r²SCAN gives Ga-site Cu with added H close to the a-SiO2/a-InGaZnO4 interface (at a depth of 2.8 Å in amorphous InGaZnO4 from interface 1) (remark: one site in one model; the glass itself may hold the carrier; involves a charge at which the stack's own anions bond to each other; not checked against measurements) a transition level above valence band of amorphous InGaZnO4 (+2/0) of 0.10 eV.
HSE06 gives O-site N with added H close to the a-Al2O3/a-InGaZnO4 interface (at a depth of 6.5 Å in amorphous InGaZnO4 from interface 1) (remark: one site in one model; the glass itself may hold the carrier; the passivant doesn't stay bonded at the defect; includes a wider rearrangement of the stack; this method missed its lab check) a transition level above valence band of amorphous InGaZnO4 (+3/0) of 2.13 eV.